First-principles data

Na3ClI2 (space group P-3m1) | HSE06 hybrid DFT | calculated width of the largest electronic gap close to EF 4.340 eV | calculated energy separation between the highest filled and lowest empty states 4.340 eV
ordered Sn0.375Si0.625 (space group R3m), In_Sn (site 1 of 3), 1 in 12 | WC (remark: doubtful: it includes the strain energy of another functional's geometry) | substitutional energy 0.52 eV
Al2GaPAs2 (space group Imm2), (010)-oriented surface, 12.0 Å film | LAK | electron affinity (EA) 3.92 eV
AgNaCO3 (space group P6_3/mmc) | PBEsol+D3 | volume 11.9 A^3/atom
orthorhombic NiGe, (100)-oriented surface, 5.3 Å film | DFT (PBEsol) | mean nearest-neighbour distance 2.329 angstrom | z_max − z_min of the slab's atomic positions 4.662 angstrom | minimum distance between any two atoms 2.296 angstrom
NbTaO5 (space group Pm), neutral Nb_i, under +1% of biaxial strain in the (001) plane (on the ordered crystal's own axes), 28-atom cell | DFT (PBEsol) | largest displacement magnitude among host-lattice atoms 1.022 angstrom
NbNiSi (space group F-43m), (110) surface, 9.9 Å film | DFT (PBEsol) | mean nearest-neighbour distance 2.373 angstrom | z_max − z_min of the slab's atomic positions 8.116 angstrom | minimum distance between any two atoms 2.302 angstrom
CoS2 (space group Pa-3), Se substituting for S, 12.5% Se | DFT (PBEsol) (remark: doubtful) | total spin moment per cell 2.501 μ_B
LaCeTe6 (space group Amm2), two-dimensional crystal, 1 layer | PBE+D3 (remark: doubtful: it includes the strain energy of another functional's geometry) | enthalpy of formation -0.95 eV per atom
ordered Ge0.25Si0.75 (space group P3m1), (11-20)-oriented surface, 9.6 Å film, hydrogen-capped | DFT (PBE) | electron affinity (EA) 3.29 eV
Al10CuLiO16 (space group P2/m), Zn_Al (site 4 of 5), 1 in 10 | r2SCAN meta-GGA | substitutional energy 2.98 eV
MoZrS4 (space group P-6m2), Br_S (next to 3 Mo), 1 in 16 | PET-OMAD-S (machine-learned potential) (remark: doubtful: it includes the strain energy of another functional's geometry) | substitutional energy 0.73 eV
HgSnNP (space group P3m1), (11-20) surface, 3.9 Å film | DFT (PBE) | VBM depth below vacuum 5.13 eV
SnHfS2Se2 (space group Pm) | PET-OMat-S+D3(BJ) (machine-learned potential) | lowest Γ-point phonon frequency excluding acoustic modes (imaginary reported as negative) 52.37 cm-1
cubic InN, (110)-oriented surface, 8.8 Å film | r2SCAN meta-GGA | electron affinity (EA) 4.72 eV; vs lab value: InN (P63mc): electron affinity 5.8 eV (approximate value)
Li4Al3GaO8 (space group C2) | DFT (PBE) (remark: doubtful) | hole effective mass mh* harmonically averaged over directions 2.422 mₑ